formula; space group; system; theory; defect formation energy [eV]
trigonal ordered PbBr₀.₅I₁.₅; P3m1; neutral Br antisite on the Pb site (next to 3 Br and 3 I), 24-atom cell, chemical potentials of the pure elements; PBE+D3(BJ); 2.65